Calculations on Ti substituting for Sc at the Σ5 (210)[001] symmetric tilt grain boundary in L12 Al3Sc (0.89 solute atoms per nm²) with RPBE (remark: not checked against measurements) yield a minimum E_seg with respect to an equivalent bulk Al3Sc site (negative if bound) of -0.05 eV.